DFT results

crystal & space group & measured & theory & formation energy from the elements [eV/atom] \\
\hline
Ni₈IrAl₈Si₂ (nickel iridium aluminum silicide) & #166 & - & r2SCAN meta-GGA & -0.65 \\
Cu2O & C2/m & Cu2O (α): formation enthalpy = -166.69 kJ/mol (298 K) & r2SCAN+U+rVV10 & -0.55 \\
Ac₃Sb₂N & #62 & - & r2SCAN+rVV10 & -1.47 \\
BiScO₃ (bismuth scandium oxide) & #62 & - & r2SCAN meta-GGA & -2.49 \\
Ti-Mo-Ga compound TiMoGa₆ & #65 & - & r2SCAN meta-GGA & -0.27 \\
Ir-Be-Al compound IrBe₂Al & #225 & - & r2SCAN meta-GGA & -0.43 \\
LiAlGeSiN₄ & #82 & - & r2SCAN meta-GGA & -1.03 \\
Ti₂O₃F₂ & #65 & - & r2SCAN meta-GGA & -3.44 \\
YPd2Ga & Pnma & - & r2SCAN meta-GGA & -0.92 \\
Sc₃SiC & #63 & - & r2SCAN meta-GGA & -0.73 \\
Mg₂SnS₄ (magnesium tin sulfide) & #65 & - & r2SCAN+rVV10 & -1.20 \\
KBaTa₂Si₆O₁₈ & #149 & - & r2SCAN meta-GGA & -3.03 \\
Ti-Pd-Zn compound TiPd₄Zn₃ & #4 & - & r2SCAN meta-GGA & -0.51 \\
Hf₃Pt₂CuInSn₂ & #156 & - & r2SCAN meta-GGA & -0.79 \\
Ba₅LaAu₂Sc₃O₁₀ & #63 & - & r2SCAN meta-GGA & -3.00 \\
CsSc₁₆Te₂₀ (cesium scandium telluride) & #12 & - & r2SCAN+rVV10 & -1.44 \\
Hg₂SiTe₄ & #82 & - & r2SCAN+rVV10 & -0.15 \\
KHg₂AlTe₄ (potassium mercury aluminum telluride) & #121 & - & r2SCAN+rVV10 & -0.47 \\
NbSbO5 & P21/c & - & DFT (PBEsol) & -2.02 \\
In17RuNbMo2O36 & P1 & - & r2SCAN meta-GGA & -1.86 \\
Bi₂RuSbO₆(SeO₄)₂ & #163 & - & r2SCAN+rVV10 & -1.06 \\
Zr2VMnGe2 & P-4m2 & - & r2SCAN meta-GGA & -0.72 \\
Ir₆CdSn₂B₃ (iridium cadmium tin boride) & #189 & - & r2SCAN meta-GGA & -0.26 \\
RbYSe₂ (rubidium yttrium selenide) & #166 & - & r2SCAN meta-GGA & -2.04 \\